{"formula": "HgBi2", "sg": "P-3m1", "xc": "GGA-PBEsol", "remark": "doubtful: it relaxed to a cell whose proportions differ from the given one's by over 8%", "DOS near E_F (about ±0.2 eV) [states/eV per atom]": 0.362, "average band velocity magnitude at E_F [10⁵ m/s]": 7.578}
{"formula": "Rh5CoAl4", "case": "film with its surfaces parallel to the (110) planes, about 8 Å thick", "xc": "r²SCAN", "DOS near E_F (about ±0.2 eV) [states/eV per atom]": 0.530, "DOS spin polarization near E_F [%]": -17.31, "largest atomic spin magnetic moment [μB]": 2.304}
{"formula": "Hf2MoZn2", "sg": "Cmmm", "xc": "r²SCAN", "DOS near E_F (about ±0.2 eV) [states/eV per atom]": 0.722}
{"formula": "RuNi4Ga5", "sg": "P4/mmm", "xc": "GGA-PBEsol", "DOS near E_F (about ±0.2 eV) [states/eV per atom]": 0.475, "Hill-averaged shear modulus G_H [GPa]": 64.12, "aggregate Young's modulus Y (VRH) [GPa]": 172.3, "elastic stiffness constant C11 [GPa]": 224.7, "elastic stiffness constant C12 [GPa]": 162.4, "elastic stiffness constant C13 [GPa]": 160.0}
{"formula": "CaPdMnGe2", "sg": "I-4m2", "xc": "r2SCAN+rVV10", "DOS near E_F (about ±0.2 eV) [states/eV per atom]": 0.413, "DOS spin polarization near E_F [%]": 19.80, "largest atomic spin magnetic moment [μB]": 3.832}
{"formula": "As3Se4", "sg": "R-3m", "xc": "r2SCAN+D3(BJ)", "DOS near E_F (about ±0.2 eV) [states/eV per atom]": 0.426}
{"formula": "Nb4SiBi2", "case": "(100) film, about 10 Å thick (on the ordered crystal's own axes), with Ti for the outermost Nb", "xc": "r²SCAN", "DOS near E_F (about ±0.2 eV) [states/eV per atom]": 0.710}
{"formula": "NbNi2", "sg": "I4/mmm", "case": "(001) surface, 15.6 Å film", "xc": "DFT-LDA", "remark": "doubtful: the average over energy may be far from the value at the Fermi level itself, and can even change the other way", "DOS near E_F (about ±0.2 eV) [states/eV per atom]": 0.795}
{"formula": "Ti4AgAl5 (110) surface", "sg": "P4/mmm", "case": "4.0 Å film", "xc": "r²SCAN", "DOS near E_F (about ±0.2 eV) [states/eV per atom]": 1.312}
{"formula": "ZrMoSi (010) surface", "sg": "Pnma", "case": "7.0 Å film", "xc": "r²SCAN", "DOS near E_F (about ±0.2 eV) [states/eV per atom]": 0.557}
{"formula": "In3Te (110) surface", "sg": "P4/mmm", "case": "8.3 Å film", "xc": "GGA-PBEsol", "remark": "doubtful", "DOS near E_F (about ±0.2 eV) [states/eV per atom]": 0.300}
{"formula": "LaFeCN", "sg": "P4/nmm", "case": "(100) surface, 7.2 Å film", "xc": "GGA-PBEsol", "DOS near E_F (about ±0.2 eV) [states/eV per atom]": 0.524}